α-ferric fluoride; RPBE (remark: not the ground state; doubtful); directionally averaged hole effective mass (harmonic mean): 1.651 mₑ
tetragonal BaO2 in I4/mmm, +3% uniaxial strain along [110], other dimensions held; r2SCAN; directionally averaged hole effective mass (harmonic mean): 2.760 mₑ; energy difference ΔE with respect to the unstrained lattice: 6.375 meV/atom; uniaxial tensile stress (negative in compression): 3.845 GPa
cubic anhydrous calcium sulfate in F-43m, -2% uniaxial strain along [111]; RPBE (remark: doubtful); directionally averaged hole effective mass (harmonic mean): 3.992 mₑ
monoclinic Cd4 Se3 Te3 Zn2 in Cm, -2.4% uniaxial strain along [010]; PBE; directionally averaged hole effective mass (harmonic mean): 0.141 mₑ; energy difference ΔE with respect to the unstrained lattice: 2.745 meV/atom; uniaxial tensile stress (negative in compression): -1.122 GPa
Ga3Al2N5 in R3m; r2SCAN+D4; directionally averaged hole effective mass (harmonic mean): 0.584 mₑ
orthorhombic Bi1 I4 Li1 in Imma, -1% biaxial strain in the (001) plane; PBE+D3(BJ) (remark: doubtful); directionally averaged hole effective mass (harmonic mean): 1.075 mₑ
trigonal Ge1 O8 Ti3 in P3m1; PBE+U (remark: doubtful); directionally averaged hole effective mass (harmonic mean): 1.443 mₑ
BaSrZrTiO6 in Pmm2, -1.6% uniaxial strain along [001]; PBEsol; directionally averaged hole effective mass (harmonic mean): 1.294 mₑ; energy difference ΔE with respect to the unstrained lattice: 2.653 meV/atom; uniaxial tensile stress (negative in compression): -3.987 GPa
tetragonal Ca2 Mo1 O8 W1 in I-4; PBE; directionally averaged hole effective mass (harmonic mean): 2.277 mₑ
triclinic S4 Se2 Zr3 in P-1, +0.5% biaxial strain in the (001) plane; r2SCAN+D3(BJ); directionally averaged hole effective mass (harmonic mean): 0.732 mₑ; energy difference ΔE with respect to the unstrained lattice: 0.517 meV/atom; ⟨σ∥⟩ (tension positive): 0.759 GPa
Sr3ReH7 in P63/mmc, -1.5% uniaxial strain along [0001]; AM05 (remark: doubtful); directionally averaged hole effective mass (harmonic mean): 2.121 mₑ
trigonal ordered In0.5Sc0.5N in P3m1, on the lattice of InAlN2; PBE (remark: doubtful); directionally averaged hole effective mass (harmonic mean): 0.931 mₑ